SiO2 on Si(001) under 1.5% biaxial tension, Si atom (bonded to 3 O at 1.64 to 1.65 Å and 1 Si at 2.43 Å; 1.3 Å into the amorphous SiO2 from the interface) in a stack
functional: HSE06 ΔSCF
remark: atoms' shifts narrowly missed their lab check; one small model of the interface; the frozen core made Si's shifts 12% too large in test molecules; includes this model's interface dipole
core-level Si 2p binding-energy shift (relative to the mean line inside the Si): 3.13 eV